Calculated properties

1. B2 RuSi: GGA-PBE net spin moment 0.00 Bohr magnetons per atom
2. Cs2AgTaSe4 (C2): r²SCAN net spin moment 0.00 Bohr magnetons per atom
3. trigonal mercury oxide (HgO) (#151): r²SCAN+rVV10 net spin moment 0.00 Bohr magnetons per atom
4. orthorhombic SrLaZnInSe5 (#36): r²SCAN+rVV10 net spin moment 0.00 Bohr magnetons per atom
5. tetragonal lutetium gallium oxide (Lu4Ga2O) (#139): r²SCAN net spin moment 0.00 Bohr magnetons per atom
6. trigonal bismuth tin telluride (Bi4SnTe7) (#164): optB86b-vdW net spin moment 0.00 Bohr magnetons per atom
7. Rb2KCoF6 (P4/m): r²SCAN+U (remark: the magnetic order is undecided) net spin moment 0.00 Bohr magnetons per atom
8. monoclinic beryllium aluminum sulfide (BeAl2S4) (#7): r²SCAN net spin moment 0.00 Bohr magnetons per atom
9. FeMo2O4(SO4)2 (P-1): r²SCAN net spin moment 0.12 Bohr magnetons per atom
10. tetragonal zirconium chromium hydride (ZrCr2H2) (#82): GGA-PBE net spin moment 0.00 Bohr magnetons per atom
11. Zn2SiO4 phase II: GGA-PBE net spin moment 0.00 Bohr magnetons per atom
12. rhombohedral barium hafnium titanium oxide (Ba4HfTi3O12) (#166): r²SCANh net spin moment 0.00 Bohr magnetons per atom